First-principles data

DFT-r2SCAN predicts that ordered Pt5In2.5Ga0.5 (space group P2/m) has a Ga–neighbour distance averaged over the 12 closest atoms of 2.836 Å and an In–neighbour distance averaged over the 12 closest atoms of 2.885 Å. DFT-r2SCAN predicts that Ti2Au2AlGa3 (space group Fmmm) has a Ga–neighbour distance averaged over the 12 closest atoms of 2.820 Å. DFT-r2SCAN predicts that Hf10Zn4AlGa (space group Cmmm) has a Ga–neighbour distance averaged over the 12 closest atoms of 3.042 Å. DFT-PBEsol predicts that Fe12Ga3Ge (space group Imm2) has a Ga–neighbour distance averaged over the 12 closest atoms of 2.567 Å.